Simulation summary

WNbO4 (Cmmm), (010) surface, 14.1 Å film by DFT-PBE → work function 5.07 eV
PtNi3Al4 (P4/mmm), (110) surface, 8.2 Å film by DFT-PBEsol → work function 4.82 eV
nickel monosilicide(010) surface (Pmmn), t_film = 14.6 Å by r2SCAN+rVV10 → work function 4.98 eV; vs measured: NiSi (Pnma): work function = 4.84 eV (approximate value)
CaAg(001) surface (Cmcm), t_film = 7.0 Å by r2SCAN+rVV10 → work function 3.34 eV
HfCd(110) surface (P4/nmm), t_film = 4.3 Å by r2SCAN+D3(BJ) → work function 3.78 eV
Au3In2Bi(010) surface (C2/m), t_film = 10.8 Å by PBEsol+D3(BJ) → work function 4.19 eV
TaWN2 (P3m1), (11-20) surface, 4.5 Å film by DFT-r2SCAN → work function 3.35 eV
NiCu(110) surface (P4/nmm), t_film = 5.3 Å by DFT-PBEsol → work function 4.91 eV
Ti4C3N(11-20) surface (R-3m), t_film = 6.1 Å by DFT-r2SCAN → work function 3.44 eV
PtNiSi(110) surface (F-43m), t_film = 7.8 Å by DFT-PBEsol → work function 5.07 eV
InGaN2(10-10) surface (R-3m), t_film = 4.6 Å by DFT-r2SCAN → work function 5.03 eV
hexagonal disilver oxide(11-20) surface, t_film = 4.6 Å by DFT-r2SCAN → work function 5.20 eV
B2 iron monoaluminide(110) surface, t_film = 8.3 Å by DFT-PBEsol → work function 4.63 eV
WC-type niobium(III) nitride(11-20) surface, t_film = 10.3 Å by revPBE → work function 3.91 eV; vs measured: NbN (phase not stated): work function = 3.92 eV
Pt6STe5(010) surface (Cm), t_film = 11.7 Å by DFT-PBE → work function 4.79 eV
TiNbSi4(110) surface (F222), t_film = 4.1 Å by DFT-PBE → work function 4.28 eV